Calculated properties

| compound | symmetry | functional | vibrational free energy (50 K) [meV/atom] | vibrational free energy (100 K) [meV/atom] | vibrational free energy (200 K) [meV/atom] | vibrational free energy (298 K) [meV/atom] | vibrational free energy (600 K) [meV/atom] | vibrational free energy (1000 K) [meV/atom] |
|---|---|---|---|---|---|---|---|---|
| Nd2Pt2O7 | Fd-3m | r2SCAN meta-GGA | 66 | 64 | 55 | 38 | -50 | -221 |